Simulation summary

Compound, Space group, Method, Result, measured
MgMnTe2, R3m, r2SCAN+rVV10, maximum spin moment within an atomic sphere 4.38 μ_B, -
Rb2AgCuF6, Fm-3m, r2SCAN+U, maximum spin moment within an atomic sphere 1.03 μ_B, -
GaVBr4, C2/m, r2SCAN+U+rVV10, maximum spin moment within an atomic sphere 2.52 μ_B; energy by which the best altermagnetic configuration is favored over the best non-altermagnetic one -112 meV per magnetic atom, -
CaCrFeP2, I-4m2, r2SCAN meta-GGA, maximum spin moment within an atomic sphere 2.60 μ_B, -
La4MnOSe6, P63mc, r2SCAN meta-GGA, maximum spin moment within an atomic sphere 4.35 μ_B; average spin splitting within 1 eV below the valence band maximum 0.011 eV; mean spin splitting ⟨ΔEs⟩ of the empty bands (lowest 1 eV) 0.003 eV; energy by which the best altermagnetic configuration is favored over the best non-altermagnetic one 0.1 meV per magnetic atom, -
ScMn6In6, Immm, r2SCAN meta-GGA, maximum spin moment within an atomic sphere 3.85 μ_B; energy by which the best altermagnetic configuration is favored over the best non-altermagnetic one -37 meV per magnetic atom, -
CsLiNpBr5, C2/c, r2SCAN+U, maximum spin moment within an atomic sphere 3.78 μ_B; average spin splitting within 1 eV below the valence band maximum 0.013 eV; mean spin splitting ⟨ΔEs⟩ of the empty bands (lowest 1 eV) 0.009 eV; energy by which the best altermagnetic configuration is favored over the best non-altermagnetic one 0.0 meV per magnetic atom, -
CaTiO(PO4), C2/c, r2SCAN+U, maximum spin moment within an atomic sphere 0.67 μ_B; energy by which the best altermagnetic configuration is favored over the best non-altermagnetic one -0.6 meV per magnetic atom, -
Ga2CrMoO6, C2/c, r2SCAN+U, maximum spin moment within an atomic sphere 2.40 μ_B, -
CrRh4CuAl2, P4/mmm, r2SCAN meta-GGA, maximum spin moment within an atomic sphere 2.59 μ_B, -
KNa2PbF8, P2/m, r2SCAN meta-GGA, maximum spin moment within an atomic sphere 0.48 μ_B, -
FrCm(SO4)2, P-3, r2SCAN meta-GGA, maximum spin moment within an atomic sphere 6.42 μ_B, -
Tl3PbNi2F9, P-3m1, r2SCAN+U, maximum spin moment within an atomic sphere 1.73 μ_B, -
MnTiSe3, P21/m, r2SCAN+rVV10, maximum spin moment within an atomic sphere 4.22 μ_B, -
V2O3F3, P1, r2SCAN+U, maximum spin moment within an atomic sphere 0.77 μ_B, -
T-La2CuO4, I4/mmm, r2SCAN meta-GGA, maximum spin moment within an atomic sphere 0.50 μ_B, "La2CuO4 (Cmce): ordered moment 0.48 μB (for Cu, antiferromagnetic Néel state)"
Ag2PbRuCl8, P-1, r2SCAN+rVV10, maximum spin moment within an atomic sphere 1.11 μ_B, -
TiVNi, P4/nmm, r2SCAN meta-GGA, maximum spin moment within an atomic sphere 0.59 μ_B, -
NaPu2F6, I4/mmm, r2SCAN+U, maximum spin moment within an atomic sphere 4.81 μ_B, -
MnRhP, P-62m, r2SCAN meta-GGA, maximum spin moment within an atomic sphere 3.66 μ_B, -
LiBiCu2O4, P4/nmm, r2SCAN+U, maximum spin moment within an atomic sphere 0.63 μ_B; average spin splitting within 1 eV below the valence band maximum 0.027 eV; mean spin splitting ⟨ΔEs⟩ of the empty bands (lowest 1 eV) 0.065 eV; energy by which the best altermagnetic configuration is favored over the best non-altermagnetic one 3.1 meV per magnetic atom, -
RbF2, I4/mmm, r2SCAN meta-GGA, maximum spin moment within an atomic sphere 0.48 μ_B, -
Mg4MnTe5, I-4, r2SCAN+rVV10, maximum spin moment within an atomic sphere 4.41 μ_B, -
Ag2TcI6, R-3, r2SCAN+rVV10, maximum spin moment within an atomic sphere 2.24 μ_B, -